First-principles data

We ran ωB97M-V/SMD//B3LYP-D4 on the aqueous-phase hydrolysis of the Si-O linkage by water in the Si(OH)₃-OSi(OH)₂F cluster representing SiO₂ (3 additional explicit water molecules, pure water, associative mechanism) (remark: this method missed its lab check) and found that its product complex (PC) electronic energy relative to infinitely separated reactants is -47.6 kJ/mol.